monoclinic Ti8ON3 (C2/m), (201) surface plane / r2SCAN meta-GGA / work function Φ: 4.01 eV
hexagonal YHf2N3 (P63mc), (10-10) surface plane / r2SCAN meta-GGA / work function Φ: 2.85 eV
rhombohedral Ta2V3Mn (R-3m), (11-23) surface plane, no spin / r2SCAN meta-GGA / work function Φ: 4.02 eV
BaCuTe2 (P4/nmm), (001) surface / r2SCAN+rVV10 / work function Φ: 4.90 eV
orthorhombic Mg2ZrIr3 (Cmmm), (132) surface plane / r2SCAN meta-GGA / work function Φ: 4.36 eV
orthorhombic Ta2Si (Fddd), (112) surface plane / r2SCAN meta-GGA / work function Φ: 4.15 eV
Ta4WGeB2 (I4/mcm), (001) surface / r2SCAN meta-GGA / work function Φ: 4.50 eV
tetragonal PrPdIn5 (P4/mmm), (113) surface plane / r2SCAN meta-GGA / work function Φ: 3.91 eV